First-principles data

When TaNbCl2F6 (C2) is calculated with r2SCAN+rVV10, the magnetic moment is 0.00 μB/atom.

When AgYCl6 (C2) is calculated with r2SCAN+rVV10, the magnetic moment is 0.00 μB/atom.

We ran r2SCAN+U on LiLa2FeO6 (R-3) and found that its magnetic moment is 0.00 μB/atom.

When MnPtAs (P4/nmm) is calculated with PBE, the magnetic moment is 1.32 μB/atom.

When AgHgSI (P2/m) is calculated with r2SCAN+rVV10, the magnetic moment is 0.00 μB/atom.

When zircon-type ScAsO4 (I41/amd) is calculated with r2SCAN+rVV10, the magnetic moment is 0.00 μB/atom.

We ran r²SCAN on NaRhSb (P4/nmm) and found that its magnetic moment is 0.00 μB/atom.

We ran PBE on Au2TiGa (Fm-3m) and found that its magnetic moment is 0.00 μB/atom.

When RbKYNbO5 (P4/nmm) is calculated with r²SCAN, the magnetic moment is 0.00 μB/atom.

We ran r²SCAN on Cu7PbSn (P4/nmm) and found that its magnetic moment is 0.00 μB/atom.

When Li3Mn2GeP (P4mm) is calculated with PBE, the magnetic moment is 0.00 μB/atom.

When MnCo4Al8 (I4/mmm) is calculated with r²SCAN, the magnetic moment is 0.43 μB/atom.